Calculated properties

Within r²SCAN, the scandium neptunium oxide Sc$_{4}$Np$_{4}$O$_{11}$ [Pm] is found to have an electron DOS effective mass of 2.7 m_0, an effective conduction band density of states (300 K) of 1.1e+20 cm^-3, an energy difference from the first conduction band to the next with the same spin of 0.20 eV, a hole eff. mass of 1.0 m_0, a DOS effective mass m*$_{DOS}$ (holes) of 1.2 m_0 and a valence band effective density of states N$_{v}$ at room temperature of 3.2e+19 cm^-3. Within r2SCAN+rVV10, K$_{2}$CuIBr$_{6}$ [I4/mmm] is found to have an electron DOS effective mass of 1.1 m_0, an effective conduction band density of states (300 K) of 2.9e+19 cm^-3, an energy separation to the next conduction band of 0.00 eV, a hole eff. mass of 0.13 m_0, a DOS effective mass m*$_{DOS}$ (holes) of 0.24 m_0 and a valence band effective density of states N$_{v}$ at room temperature of 3e+18 cm^-3. Within r²SCAN, strontium stannate [C222$_{1}$] is found to have an electron DOS effective mass of 0.34 m_0, an effective conduction band density of states (300 K) of 4.9e+18 cm^-3, an energy separation to the next conduction band of 1.44 eV, a hole eff. mass of 4.8 m_0, a DOS effective mass m*$_{DOS}$ (holes) of 7.2 m_0 and a valence band effective density of states N$_{v}$ at room temperature of 4.9e+20 cm^-3. C$_{18}$H$_{6}$Br$_{2}$N$_{2}$O$_{2}$ [P2$_{1}$/c] was studied in r2SCAN+rVV10, where its electron DOS effective mass equals 5.6 m_0, its effective conduction band density of states (300 K) equals 3.3e+20 cm^-3, its energy separation to the next conduction band equals 0.00 eV, its hole eff. mass equals 2.3 m_0, its DOS effective mass m*$_{DOS}$ (holes) equals 5.5 m_0 and its valence band effective density of states N$_{v}$ at room temperature equals 3.2e+20 cm^-3. Rb$_{2}$BiSbO$_{4}$ [C2] was studied in r²SCAN, where its electron DOS effective mass equals 1.0 m_0, its effective conduction band density of states (300 K) equals 2.6e+19 cm^-3, its energy separation to the next conduction band equals 1.19 eV, its hole eff. mass equals 2.4 m_0, its DOS effective mass m*$_{DOS}$ (holes) equals 3.6 m_0 and its valence band effective density of states N$_{v}$ at room temperature equals 1.7e+20 cm^-3. Within r²SCAN, the bismuth manganese sulfide Bi$_{3}$MnS$_{6}$ [P2$_{1}$/m] is found to have an electron DOS effective mass of 2.4 m_0, an effective conduction band density of states (300 K) of 9.4e+19 cm^-3, an energy difference from the first conduction band to the next with the same spin of 0.78 eV, a hole eff. mass of 4.2 m_0, a DOS effective mass m*$_{DOS}$ (holes) of 7.8 m_0 and a valence band effective density of states N$_{v}$ at room temperature of 5.5e+20 cm^-3. Within r2SCAN+rVV10, the cesium ruthenium selenide CsRuSe$_{2}$ [C2/c] is found to have an electron DOS effective mass of 5.4 m_0, an effective conduction band density of states (300 K) of 3.1e+20 cm^-3, an energy difference from the first conduction band to the next with the same spin of 0.41 eV, a hole eff. mass of 1.7 m_0, a DOS effective mass m*$_{DOS}$ (holes) of 2.7 m_0 and a valence band effective density of states N$_{v}$ at room temperature of 1.1e+20 cm^-3. tavorite lithium vanadium fluorophosphate was studied in r2SCAN+U, where its electron DOS effective mass equals 18 m_0, its effective conduction band density of states (300 K) equals 2e+21 cm^-3, its energy difference from the first conduction band to the next with the same spin equals 0.00 eV, its DOS effective mass m*$_{DOS}$ (holes) equals 25 m_0, its valence band effective density of states N$_{v}$ at room temperature equals 3.1e+21 cm^-3 and its splitting between the top valence band and the next same-spin band equals 0.13 eV. the calcium magnesium tungsten nitride Ca$_{2}$MgWN$_{4}$ [Pmn2$_{1}$] was studied in r²SCAN, where its electron DOS effective mass equals 2.3 m_0, its effective conduction band density of states (300 K) equals 8.8e+19 cm^-3, its energy separation to the next conduction band equals 0.21 eV, its hole eff. mass equals 2.6 m_0, its DOS effective mass m*$_{DOS}$ (holes) equals 3.2 m_0 and its valence band effective density of states N$_{v}$ at room temperature equals 1.4e+20 cm^-3. calcium tin oxide [I4/mcm] was studied in r²SCAN, where its electron DOS effective mass equals 0.33 m_0, its effective conduction band density of states (300 K) equals 4.7e+18 cm^-3, its energy separation to the next conduction band equals 2.65 eV, its hole eff. mass equals 3.0 m_0, its DOS effective mass m*$_{DOS}$ (holes) equals 14 m_0 and its valence band effective density of states N$_{v}$ at room temperature equals 1.2e+21 cm^-3. Within r2SCAN+U, the cesium gallium chromium fluoride Cs$_{2}$GaCrF$_{6}$ [Fm$\bar{3}$m] is found to have an electron DOS effective mass of 20 m_0, an effective conduction band density of states (300 K) of 2.2e+21 cm^-3, an energy difference from the first conduction band to the next with the same spin of 0.00 eV, a DOS effective mass m*$_{DOS}$ (holes) of 47 m_0, a valence band effective density of states N$_{v}$ at room temperature of 8.2e+21 cm^-3 and a splitting between the top valence band and the next same-spin band of 0.00 eV. beta-Sr$_{2}$VO$_{4}$ was studied in r2SCAN+U, where its electron DOS effective mass equals 7.5 m_0, its effective conduction band density of states (300 K) equals 5.2e+20 cm^-3, its energy difference from the first conduction band to the next with the same spin equals 0.00 eV, its DOS effective mass m*$_{DOS}$ (holes) equals 21 m_0, its valence band effective density of states N$_{v}$ at room temperature equals 2.5e+21 cm^-3 and its splitting between the top valence band and the next same-spin band equals 0.00 eV. K2AgIrCl6 [R-3] was studied in r2SCAN+rVV10, where its electron DOS effective mass equals 1.5 m_0, its effective conduction band density of states (300 K) equals 4.4e+19 cm^-3, its energy separation to the next conduction band equals 1.41 eV, its hole eff. mass equals 2.7 m_0, its DOS effective mass m*$_{DOS}$ (holes) equals 5.1 m_0 and its valence band effective density of states N$_{v}$ at room temperature equals 2.9e+20 cm^-3. Within r²SCAN, LaAcInN3 [P21/m] is found to have an electron DOS effective mass of 1.2 m_0, an effective conduction band density of states (300 K) of 3.5e+19 cm^-3, an energy separation to the next conduction band of 0.19 eV, a hole eff. mass of 1.2 m_0, a DOS effective mass m*$_{DOS}$ (holes) of 2.7 m_0 and a valence band effective density of states N$_{v}$ at room temperature of 1.1e+20 cm^-3. Rb2PuF6 [P-3m1] was studied in r²SCAN, where its electron DOS effective mass equals 23 m_0, its effective conduction band density of states (300 K) equals 2.7e+21 cm^-3, its energy difference from the first conduction band to the next with the same spin equals 0.18 eV, its energy separation to the opposite-spin conduction band minimum equals 0.95 eV, its DOS effective mass m*$_{DOS}$ (holes) equals 26 m_0 and its valence band effective density of states N$_{v}$ at room temperature equals 3.2e+21 cm^-3. the scandium hafnium oxide Sc$_{2}$Hf$_{2}$O$_{7}$ [C2/m] was studied in r²SCAN, where its electron DOS effective mass equals 2.9 m_0, its effective conduction band density of states (300 K) equals 1.2e+20 cm^-3, its energy separation to the next conduction band equals 0.36 eV, its hole eff. mass equals 3.1 m_0, its DOS effective mass m*$_{DOS}$ (holes) equals 3.8 m_0 and its valence band effective density of states N$_{v}$ at room temperature equals 1.9e+20 cm^-3.